compound  system  method  remark  ¹⁷O NMR quadrupolar coupling parameter C_Q [MHz]
InGaZnO<sub>4</sub> in a low-density amorphous state at 4.75 g/cm³  O atom (bonded to 2 In and 1 Zn at 1.93 to 2.18 Å), defect-free quenched configuration #3  HSE06 on r2SCAN geometries  such values missed their lab check; a learned potential made the glass; the sign means little, as η is near 1  -4.46